Simulation summary

low-density amorphous structure of InGaZnO4 at 5.53 grams per cubic centimetre, Ga atom (bonded to 4 O; 3.58 Å from the defect) at interstitial H (charge -1; as H on metal; nearest metals Zn at 1.7 Å, In at 1.9 Å, Zn at 2.9 Å, In at 2.9 Å and In at 3.4 Å) by r2SCAN meta-GGA (remark: not checked against measurements; a learned potential made the glass; usually not the lowest form at this charge; without the cell's charged background, about 0.2 eV higher per unit of positive charge; with the core hole its sign may differ) => initial-state Ga 1s binding-energy shift (relative to its element's mean in the defect-free film) 0.23 eV, initial-state Ga 1s binding-energy shift (relative to the same atom without the defect) 0.02 eV